Calculations on the Cl–Nb complex (Cl_O–Nb_Zr) in monoclinic ZrO₂ (charge +1, spin 1/2, on the O site with 3 Zr at a mean 2.09 Å, about C1 symmetry, nucleus: Zr with 7 O at 2.04 to 2.26 Å, 3.35 Å from the atom with the most spin) with PBEsol on HSE06 geometries (remark: hardly checked against measurements for such a metal; the isotropic part lacks core polarization) yield a b(⁹¹Zr) (axial hf coupling, A∥ = a + 2b) of 0.59 MHz.

Calculations on the La–Y complex (La_Zr–Y_Zr) in ordered Hf₀.₅Zr₀.₅O₂ [Pc, No. 7] (polar orthorhombic phase, Hf and Zr in alternate (001) planes, charge -1, spin 1/2, about C1 symmetry, nucleus: Zr with 7 O at 2.05 to 2.21 Å, 3.11 Å from the atom with the most spin) with HSE06 (remark: this charge is never the stable one; the isotropic part lacks core polarization) yield a b(⁹¹Zr) (axial hf coupling, A∥ = a + 2b) of 0.16 MHz.